Simulation summary

Formula	Symmetry	Method	Bulk modulus K [GPa]
Ag4(SO4)Te	P213, #198	DFT (r2SCAN)	44